First-principles data

## orthorhombic Ba4AsOTe in Cmcm
r²SCAN+rVV10 results
width of the photon-energy range with hyperbolic dispersion: 0.00 eV
mean imaginary dielectric constant ε₂ due to interband transitions at wavelengths of 800 to 2500 nm: 5.4

## rhombohedral MgSn2 in R-3m
DFT-r2SCAN results
width of the photon-energy range with hyperbolic dispersion: 0.00 eV
mean imaginary dielectric constant ε₂ due to interband transitions at wavelengths of 800 to 2500 nm: 19

## Au2ZrGe in P4/mmm
DFT-r2SCAN results
width of the photon-energy range with hyperbolic dispersion: 0.00 eV
mean imaginary dielectric constant ε₂ due to interband transitions at wavelengths of 800 to 2500 nm: 41

## tetragonal Pd5SbTe in P4/mmm
DFT-r2SCAN results
width of the photon-energy range with hyperbolic dispersion: 0.00 eV
mean imaginary dielectric constant ε₂ due to interband transitions at wavelengths of 800 to 2500 nm: 25